According to HSE06 hybrid DFT, Cl substituting for S (site 2 of 4) in MnSb2S4 (space group P-1) (1 in 16) (remark: not the ground state; doubtful: the moment doesn't fit the electron count, so bands are partly filled on this k-mesh) has a calculated widest gap near the Fermi level of 1.420 eV, a calculated gap between filled and empty levels of 0.000 eV, a net spin moment of the cell of 20 μB and a largest spin moment on one atom of 4.495 μB. As measured, undoped MnSb2S4 (phase not stated) has a band gap of 1.0 eV (600 to 750 K, thermal gap, electrical conductivity).
At the r2SCAN+D3(BJ)+SOC level, a neutral Ag-on-Zn antisite in LaAg8Zn4 (space group C2/m) (26-atom cell, from the pure elements) (remark: doubtful: it includes the strain energy of another functional's geometry) shows a defect formation energy of 0.24 eV.
At the r2SCAN meta-GGA level, Ru substituting for Fe (site 2 of 2) in Fe2TlSnO6 (space group R3) (1 in 8) (remark: doubtful) shows a lattice constant a of 5.384 Å, a lattice constant c of 14.07 Å, a mean distance from the doped site to its 6 nearest neighbours of 2.051 Å and a change in volume per atom of -0.008 %.
At the r2SCAN+SOC level, neutral Al on the Ge site in Ta6AlGe (space group Pm-3) (32-atom cell) shows a density of states within about 0.4 eV of the Fermi level of 1.047 states/eV per atom.
At the DFT-LDA level, a neutral Zr interstitial in ZrPS (space group C2/m) (30-atom cell) shows a density of states within about 0.4 eV of the Fermi level of 0.234 states/eV per atom.
According to PBEsol+DMFT, the (111) surface of Hf2Co6B (space group Fm-3m) (12.9 Å film) has a largest lasting moment of a d shell in the paramagnet of 0.538 μB, a largest instantaneous moment of a d shell of 1.491 μB and a mass enhancement of the quasiparticles of 1.786.
At the HSE03 level, the (100) surface of Cu5Sn (space group Cmmm) (3.8 Å film) shows a work function of 4.18 eV.
According to SCAN+rVV10, iron thiochromite(010) (space group C2/m) (7.8 Å film) (remark: doubtful: it includes the strain energy of another functional's geometry) has a surface energy of 0.79 J/m².
At the r2SCAN+rVV10 level, SrAgCrTe3(010) (space group P2_1/m) (8.4 Å film) shows a largest spin moment on one atom of 3.403 μB.
According to DFT (PBEsol), As substituting for O (site 2 of 2) in Cu4O3 (space group I41/amd) (16.7% As) has a density of states within about 0.4 eV of the Fermi level of 0.416 states/eV per atom, a net spin moment of the cell of 0.000 μB and a largest spin moment on one atom of 0.000 μB.
According to HSE06 hybrid DFT, CaBi2O4(001) (space group C2/m) (12.2 Å film) has an electron affinity of 3.03 eV.
At the PET-OMat-S (machine-learned potential) level, substitutional Y on the Sc site (next to 2 Cu and 10 Ga) in Sc3Cu2Ga9 (space group C2/m) (1 in 6) shows a substitution energy of -0.37 eV.
At the HISS level, a (10-10) film of MgZrAl (about 14 Å thick (on the ordered crystal's own axes), with Ga for the outermost Al) (remark: doubtful: the average over energy may be far from the value at the Fermi level itself, and can even change the other way) shows a density of states within about 0.2 eV of the Fermi level of 0.602 states/eV per atom.
According to GFN1-xTB (tight binding), substitutional As on the Si site (site 7 of 11) in Si11C3 (space group Cm) (1 in 33) has a density of states within about 0.4 eV of the Fermi level of 0.142 states/eV per atom.
According to r2SCAN meta-GGA, YPt3P (space group I4mm) has a density of states within about 0.2 eV of the Fermi level of 0.359 states/eV per atom.
At the MACE-MPA-0 (machine-learned potential) level, PbBiAsO5 (space group P-1) shows a shear modulus (Hill average) of 19.47 GPa, a Young's modulus (Hill average) of 47.84 GPa, a highest zone-centre vibration of the computed cell of 780.0 cm⁻¹, a Poisson's ratio (Hill average) of 0.228, a longitudinal speed of sound in a polycrystal of 2.841 km/s and a transverse speed of sound in a polycrystal of 1.686 km/s.